Computed values

| formula | system | method | remark | C 1s XPS peak position on a binding-energy scale zeroed at the adsorbate-free surface's vacuum level and calibrated with one measured line [eV] |
|---|---|---|---|---|
| amorphous HfO2 bearing 6.7 OH groups per square nanometer | C atom (bonded to 3 H and Al; C-Al 1.96 Å) of intact adsorbed AlMe3, 0.84 nm⁻² coverage | PBEsol ΔSCF on r2SCAN+rVV10 geometries | its lab check passed, but had no case like this; one small patch, and a learned potential made the glass; a bond of the surface opens | 287.81 |
| amorphous SiO2 bearing 4.1 OH groups per square nanometer | C atom (in C2H5Al; bonded to 2 H, C and Al) of the adsorbed product of the step O-H* + O-AlEt2* → (O)2AlEt* + C2H6 (earlier: AlEt3 monomer binds at O-H and loses Et as C2H6), 0.69 nm⁻² coverage | HSE06 ΔSCF on r2SCAN+rVV10 geometries | its lab check passed, but had no case like this; one small patch, and a learned potential made the glass; the surface is metastable, as it has a lower form; the product may have lower forms | 290.15 |